DFT results

We ran r2SCAN+U on MnSeO3 (001) [P2_1/c] (MnO termination above O, from the bulk band edges) and found that its ionization energy is 5.92 eV.

When the (001) surface of HfS3 [P21/m] (ending in 2 S over Hf, from the bulk band edges) is calculated with HSE06, the electron affinity is 4.59 eV.

We ran r2SCAN+rVV10 on Te [P6_3mc] and found that its energy above the convex hull is 82 meV atom⁻¹, its E_coh is 2.42 eV atom⁻¹, its ρ is 6.31 g/cm^3 and its formation energy with SOC is 0.085 eV atom⁻¹. Experiment gives Te (P3121) a cohesive energy of 196.6 kJ/mol (sublimation enthalpy at 298 K). Experiment gives Te (amorphous) a formation enthalpy of 2.7 kcal/mol (298 K). Experiment gives Te (hexagonal A8, P3121) a density of 6.235 g/cm³ (X-ray).

When the (O_i + H_i) complex in monoclinic Ga2O3 is calculated with PBE0, the (+2/+1) defect level above the top of the valence band is 1.28 eV and the (+1/-1) defect level above the top of the valence band is 2.95 eV.

When interstitial H in HfMo2O8 [P-31c] (in the growth that favours it most) is calculated with r2SCAN+rVV10 with HSE06 band edges, the formation energy in the +1 charge state with the Fermi level at the valence band maximum is -2.51 eV, the formation energy in the 0 charge state with the Fermi level at the valence band maximum is 1.31 eV, the formation energy in the -1 charge state with the Fermi level at the valence band maximum is 6.00 eV and the formation energy in the -2 charge state with the Fermi level at the valence band maximum is 10.84 eV.

We ran HSE06 on the (V_Hf + Si_Hf) complex in polar orthorhombic HfO2 [Pca2_1] (remark: Si_Hf–v_Hf(-4) may not be converged) and found that its net magnetic moment of the defect with charge -4 is 0 μ_B.

When neutral V_Si in HfNb2Si2 [P4/mbm] (Si-rich conditions) is calculated with r2SCAN, the unrelaxed E_form is 3.19 eV and the variation of the total magnetic moment is 0.0 μ_B.

When a substitutionally disordered alloy of Sc0.625Bi0.375VO4 [I4_1/amd] is calculated with r2SCAN, the mean first-shell distance R for Sc–O pairs is 2.28 Å and the mean first-shell distance R for Bi–O pairs is 2.41 Å.

When luzonite-type In0.25Ga0.75As is calculated with r2SCAN+rVV10, the cell volume per atom is 23.9 Å3/atom.

When Ni8Ge (100) [I4/mmm] (Ni2Ge termination above 3 Ni and, on the other side, 3 Ni termination above 3 Ni) is calculated with r2SCAN, the surface energy averaged over both terminations is 2.23 J m⁻² and the tensile surface stress averaged over both faces and all in-plane directions is 1.8 N/m.

We ran r2SCAN+rVV10 on Bi4O4I3Cl [Amm2] and found that its monolayer thickness excluding van der Waals radii is 6.21 Å, its repeat distance per layer in the bulk is 9.00 Å and its minimum interatomic separation between neighbouring layers is 4.03 Å.

When CuNiCr2O8 (100) [C2/m] (O termination above O and Cr, from the bulk band edges) is calculated with r2SCAN+U, the electron affinity is 7.11 eV.